First-principles data

At the rev-vdW-DF2 level, SiF3N(CH3)2* dissociation to SiF2N(CH3)2* + F* on the Ti5Si3(0001) surface exposing both Si and Ti (remark: the program warned about an electronic state; the barrier may be too low, as DFT didn't follow the whole path) shows a length of the breaking Si-F bond in the transition state of 2.27 angstrom, a ν‡ (magnitude of the imaginary frequency, fixed slab) of 96 cm⁻¹, a net Bader charge of the adsorbate at the transition state of -1.22 e and a zero-point vibrational energy correction to the forward reaction barrier of -0.02 eV.